Simulation summary

1. pristine (110) facet of Cu, ordered monolayer of the amine C18H39N (R-NH2 → RNH2*, R = octadecyl): r2SCAN+rVV10 on rev-vdW-DF2 geometries (remark: this kind of calculation missed its lab check) SAM packing density with the lowest energy per adsorbate (3.72 vs 4.46 vs 5.58) 4.46 molecules/nm²
2. ZrN (space group Fm-3m, No. 225), compression ∥ [100], all other σij = 0: r²SCAN (remark: past the first instability in r2SCAN) compressive true stress σ_true at 14% compressive strain 161.3 GPa, compressive true stress σ_true at 16% compressive strain 204.9 GPa, compressive true stress σ_true at 18% compressive strain 254.3 GPa, compressive true stress σ_true at 20% compressive strain 307.4 GPa, compressive true stress σ_true at 22% compressive strain 353.9 GPa, compressive true stress σ_true at 23% compressive strain 358.5 GPa
3. ZnTe, Zn-site As, charge state +1, free-carrier scattering neglected, defect concentration 1 × 10²⁰ cm⁻³: HSE06 (partly with r2SCAN force constants) + T-matrix and Boltzmann transport (remark: the same calculation in r2SCAN missed its lab check on dopants that give free carriers; from a small supercell, whose images affect the defect strongly) κ_lat at 300 K with the defects modeled as pure mass disorder 17.9 W m-1 K-1
4. unsupported 4-cation-layer slab model of the rutile (P42/mnm) SnO₂ (110) surface, each face: 1 O sites substituted by 2 F per site, 2×1 cell, 43 Å²: r2SCAN+rVV10 (remark: not checked against measurements) effective coordination number in cation layer 1 from the surface, averaged over both faces 5.6, effective coordination number in cation layer 2 from the surface, averaged over both faces 6.0
5. rutile-structured TiO₂ with Ti-site co-substitution of 1 Sc and 1 Sb per 16-f.u. supercell, lowest-energy configuration found, zero stress, space group Fmm2: r2SCAN+rVV10 (remark: not checked against measurements; its symmetry isn't settled) mean distance between titanium and its coordinating neighbours 1.956 angstrom, shortest Ti bond length 1.854 angstrom, Ti effective coordination number 5.9, maximum deviation of titanium from its ideal crystallographic position 0.07 angstrom, mean distance between antimony and its coordinating neighbours 1.971 angstrom, shortest Sb bond length 1.969 angstrom
6. 4H-SiC (space group P6₃mc, No. 186), Si-site vanadium next to Si-site Sc, ground-state configuration in each charge state: DD-r2SCAN (remark: not checked against measurements) lowest principal value of the elastic dipole tensor for q = +1, EF = E_VBM (positive = expansive) 8.9 eV, median eigenvalue of Pij for q = +1 and EF = Ev (positive = lattice expansion) 18.3 eV, largest principal value of the elastic dipole tensor in charge state +1 with the Fermi level at the VBM (positive for lattice expansion) 21.3 eV
7. Al3Hf (space group I4/mmm), D022 structure: PBEsol + non-self-consistent spin-orbit coupling on rescaled r2SCAN geometries (remark: not checked against measurements) bulk ballistic conductance per unit area along [001] at 300 K 0.471 ×10¹⁵ S/m²
8. amorphous In-Ga-Zn oxide (In:Ga:Zn = 1:1:2), O atom (bonded to 1 In, 1 Ga and 1 Zn; to 1 In, 1 Ga and 2 Zn without the defect; 3.16 Å from the defect) at interstitial H (charge -1; as H on metal; nearest metals Zn at 1.7 Å, Zn at 1.8 Å, Zn at 2.8 Å, Zn at 3.0 Å and In at 3.0 Å): HSE06 on r2SCAN geometries (remark: such values missed their lab check; a learned potential made the glass; usually not the lowest form at this charge) nuclear quadrupole coupling constant C_Q of ¹⁷O 3.66 MHz
9. clean Ge(001)-2×1, reaction Si3H8(g) → Si3H7* + H* (dissociative adsorption) at the two atoms of one dimer (bare Ge and bare Ge), 2.56 nm² cell: rev-vdW-DF2//r2SCAN+rVV10 (remark: r2SCAN+rVV10 missed its lab check on barriers) activation barrier relative to the adsorbed state 0.56 eV, transition-state energy relative to the separated reactants -0.07 eV, backward reaction barrier 1.46 eV, energetic span δE, max(Ej − Ei) with state j after state i 0.56 eV
10. isolated Au adatom at the B-type step (triangular microfacet) on Al(111): r2SCAN+rVV10 (remark: this method missed its lab check on metal adatoms) step-foot adsorption energy, E_ads = E(slab+atom) − E(slab) − E(atom) -4.476 eV
11. anatase (TiO₂), Ti-site Co, N↑ − N↓ equivalent to 4 μB at q = -1 and 3 μB at q = -2: HSE06 trap level Et − Ev (2-/-) 2.32 eV, trap depth Ec − Et (2-/-) 1.36 eV
12. Pca2₁ Hf₀.₅Zr₀.₅O₂ with La on 6.25% and W on 3.12% of the cation sites, zero pressure, single Zr₁₅Hf₁₄La₂WO₆₄ SQS realization, uniform (no nucleation or domain walls) switching via Pbcm with through-plane O displacement past the cations: LDA (remark: the same calculation in r2SCAN+rVV10 missed its lab check; real films switch at far lower fields) intrinsic Ec from the steepest slope of the path (forward) 16.7 MV/cm, backward-switching intrinsic Ec, from the steepest gradient of the energy–polarization path 16.3 MV/cm
13. ferroelectric orthorhombic HfO₂, Hf-site Ta next to Hf-site Mg, charge -2, spin 1/2, about C1 symmetry, nucleus: Hf with 7 O at 2.04 to 2.23 Å, 3.45 Å from the atom with the most spin: HSE06 (remark: the electron may be partly the host's own) net unpaired spin inside the atomic Voronoi polyhedron 0.006 electrons, atomic s spin population ρs (PAW sphere) 0.001 electrons, atomic d spin population ρd (PAW sphere) 0.005 electrons
14. a-Ga-Zn-O (cation ratio Ga:Zn = 1:5), O atom (bonded to 1 Ga and 3 Zn; 3.51 Å from the defect) at interstitial H (charge -1; as a hydroxyl; nearest metals Ga at 2.4 Å, Zn at 2.6 Å, Zn at 2.7 Å, Zn at 2.8 Å and Zn at 2.8 Å): LAK on r2SCAN geometries (remark: such values missed their lab check; a learned potential made the glass; metals trap two of the electrons, and in HSE06 such forms are almost never as stable as charge +1; includes a lasting rearrangement of the glass; the sign means little, as η is near 1) nuclear quadrupole coupling constant C_Q of ¹⁷O -2.53 MHz
15. the aqueous reaction H2O + Si(OH)3(OGeF3) → Si(OH)4 + GeF3(OH), undissociated molecules at 1 mol/L in pure water, no explicit solvent: DLPNO-CCSD(T)/CBS//B3LYP-D4 plus ωB97M-V/SMD solvation (remark: checked against only a few measurements) Gibbs free energy of reaction at 25 °C -9.9 kJ/mol
16. hydroxylated α-Al2O3(1-102), with 4.1 terminal OH and 4.1 bridging OH per nm², O atom (bonded to H and C, and to Al of the surface; donating an H bond to O) of intact adsorbed acetic acid, coverage 0.82 per nm²: r2SCAN on r2SCAN+rVV10 geometries (remark: a bond of the surface opens) Bader atomic charge q(O) in the electronic ground state -1.28 e, atoms-in-molecules (AIM) charge on O with the core vacancy present and its charge counted -0.80 e, Bader electrons gained by the adsorbate upon core-hole creation (overestimates the charge transfer) 0.27
17. gas-phase dissociative ionization e⁻ + Ge(iPr)Cl3 → Ge(iPr)Cl2 + Cl⁺ + 2 e⁻: CCSD(T)//ωB97X-D3(BJ) (remark: not checked against measurements) thermochemical threshold at 0 K 16.96 eV
18. monocation [Rh(C₃H₂O₄)(H₂O)₄]⁺ in water solution, octahedral, singlet, ligand bound by 2 carboxyl O; ligand, in any protonation state: malonate: B3LYP-D4/C-PCM with 12 explicit outer waters average Rh–O(carboxyl) bond length 1.998 angstrom, average Rh–Ow bond distance 2.060 angstrom, number of solute–H···OH₂ hydrogen bonds to the outer waters 8, count of accepted hydrogen bonds from outer-sphere water 5
19. Si₂CN₄ (space group Aea2, No. 41), C-site Zr: r²SCAN (remark: this charge state isn't settled) Bader charge of the Zr atom in charge state -1 2.26 e, Bader charge of the Zr atom in charge state -2 2.22 e, Bader charge of the Zr atom in charge state -4 2.20 e
20. pristine (111) facet of Au, ordered monolayer of the sulfonic acid C10H5F17O3S (R-SO3H → RSO3* + ½ H2, R = 1H,1H,2H,2H-perfluorodecyl), 1-molecule cell, 3.43 molecules/nm²: r2SCAN+rVV10 on rev-vdW-DF2 geometries (remark: not checked against measurements; without the herringbone reconstruction) ΔE_rxn per molecule (vs uncoated surface + gas, negative if favourable) -1.20 eV, WF of the uncoated surface 5.28 eV
21. a single Co adatom on two layers of pseudomorphic Ti on Ta(110): PBEsol (remark: functionals disagree on its spin; the added element's arrangement is assumed) adatom–surface-atom exchange energy -0.466 eV
22. clean p(2×2)-reconstructed Si₀.₅Ge₀.₅(100) surface with asymmetric dimers, C atom (bonded to 2 H, O and C) of intact adsorbed EtOH, 0.82 nm⁻² coverage: r2SCAN ΔSCF on r2SCAN+rVV10 geometries (remark: not checked against measurements; one random arrangement of the alloy; less sure, as electrons probably drifted into a level that the hole pulls down) C 1s BE shift vs. the C bonded to C, O and 2 H in ethanol vapour -0.20 eV, final-state (screening) part of the C 1s shift (relative to C bonded to 2 H, O and C in gaseous EtOH) -2.23 eV
23. B-Ta₂O₅, Ta-site Pd: DD-RSH-CAM r_min(Pd–O), charge state q = -2 1.93 angstrom, Pd off-site displacement, q = -2 0.16 angstrom, r_min(Pd–O), charge state q = -3 2.08 angstrom, Pd off-site displacement, q = -3 0.10 angstrom, r_min(Pd–O), charge state q = -4 2.14 angstrom, Pd off-site displacement, q = -4 0.20 angstrom
24. α-cristobalite SiO₂(101) at a hydroxyl coverage of 4.9 nm⁻² (one OH per silanol Si), reaction O-SiH2(OH)* + H2O → O-SiH(OH)2* + H2 (co-reactant's ligand exchange; following O-H* + SiH2(NEt2)2 → O-SiH2(NEt2)* + HNEt2 and then O-SiH2(NEt2)* + H2O → O-SiH2(OH)* + HNEt2; the grafted Si is bonded to one O of the surface), simulation cell of area 1.63 nm²: r2SCAN+rVV10 change in zero-point energy from the adsorbed initial state to the transition state -0.13 eV, ZPE correction to the TS energy (relative to separated reactants) -0.02 eV, vibrational zero-point contribution to the adsorption energy ΔE_ads in the pre-reaction complex 0.11 eV, ZPE correction to the reaction energy from separated reactants to separated products -0.12 eV
25. tetragonal (P42/nmc) Hf0.75Zr0.25O2 with Sc on 6.25% of the cation sites and compensating vacancies on 1.56% of the O sites, stress-free, one quasi-random Hf23Zr7Sc2O63 cell: r2SCAN+rVV10 average bond length lav of Sc 2.147 angstrom, average bond length lav of Hf 2.140 angstrom
26. TaP (space group I4₁md, No. 109), freestanding 1.14 nm (001) film, asymmetric slab of 8 atomic layers, ordered H adlayer (9 atoms/nm²) on the Ta-terminated top surface, 300 K, transport along the lower-conductivity in-plane <100> direction: r²SCAN (remark: not checked against measurements) G_ball/W 4.32 G₀/nm, area-normalized ballistic conductance 0.294 ×10¹⁵ S/m², ratio of ballistic conductance per cross-sectional area to that of the bulk 5.75, bulk-normalized conductivity (CRTA, same τ as bulk) 3.17
27. gaseous AlHPh, name: hydrido(phenyl)aluminium: binary-encounter-Bethe (BEB) theory on G0W0 levels//ωB97X-D3(BJ) (remark: this method missed its lab check) σ_max (total electron-impact ionization) 18.2 Å²
28. amorphous In-Ga-Zn oxide (In:Ga:Zn = 2:1:2), O atom (bonded to 3 In at 2.04 to 2.14 Å), defect-free, quenched sample 5: r2SCAN with semicore states (remark: such values missed their lab check; a learned potential made the glass) nuclear quadrupole coupling constant C_Q of ¹⁷O 2.33 MHz
29. AlH₂Cl(a) → AlH₂(a) + Cl(a) on RuAl(110)-Al/Ru: rev-vdW-DF2 Al–Cl distance in the transition state, breaking bond 2.63 angstrom, absolute value of the transition-state imaginary frequency, frozen slab 53 cm-1, net adsorbate charge at the transition state from Bader analysis 0.17 e, ZPE correction to the forward barrier 0.00 eV
30. bare (100) facet of NiO, etch step PF3(g) → F (on 1 Ni) + PF2 (on 1 O), which forms POF2, where the POF2 is held as an anion (PF3 breaking its P-F bond), cell area 1.38 nm²: transition-state theory on ωB97M-V//r2SCAN+rVV10 (remark: not checked against measurements; no Hubbard U) lg(r/s⁻¹) per free surface site at 25 °C, starting from the gas at a pressure of 1 Torr -2.7, lg(r/s⁻¹) per free surface site at 250 °C, starting from the gas at a pressure of 1 Torr -0.9, lg(r/s⁻¹) per free surface site at 600 °C, starting from the gas at a pressure of 1 Torr 0.2, log10 of the rate constant (s⁻¹) from an intermediate at 25 °C -4.7, log10 of the rate constant (s⁻¹) from an intermediate at 250 °C 3.2, log10 of the rate constant (s⁻¹) from an intermediate at 600 °C 7.3
31. diamond cubic Si (space group Fd-3m), N on Si's site next to interstitial C, net spin 1 μB at charge 0 and 0 μB at charge -1: DD-r2SCAN (remark: such values missed their lab check) E_opt (vertical), electron photoionization to the conduction band from charge -1 0.34 eV, vertical emission energy for radiative hole capture at charge state -1 0.81 eV, vertical optical ionization energy, hole to the valence band, initial charge state 0 1.13 eV
32. BN (space group F-43m, No. 216), B-site Mg next to B-site C, charge -1, spin 1/2, about C1 symmetry, nucleus: B with 4 N at 1.54 to 1.57 Å, 2.31 Å from the atom with the most spin: r2SCAN on HSE06 geometries (remark: this charge is never the stable one; in a test radical the isotropic part was over 25% off the all-electron value) isotropic hyperfine parameter a for ¹¹B 16.0 MHz, ¹¹B anisotropic hyperfine constant b (A∥ = a + 2b) 1.28 MHz